First-principles data

When Ru9Pt [P-6m2] (at 3 GPa) is calculated with SCAN, the density of states within about 0.2 eV of the Fermi level is 0.805 states/eV per atom.
When tetragonal intermetallic BaIrAgIn₂ [I4mm, No. 107] (+1% strain applied along the [110] axis) is calculated with r2SCAN, the density of states within about 0.2 eV of the Fermi level is 0.576 states/eV per atom, the energy relative to the unstrained cell is 0.206 meV/atom and the uniaxial stress, positive in tension is 0.360 GPa.
We ran PBE on monoclinic InGa₃N₂As₂ [Pm, No. 6] (pressure: 8 GPa) and found that its density of states within about 0.2 eV of the Fermi level is 0.113 states/eV per atom.
When trigonal Ga₃P₂As [P3̄m1, No. 164] (keeping the In₃P₂As lattice) is calculated with PBEsol, the density of states within about 0.2 eV of the Fermi level is 0.536 states/eV per atom.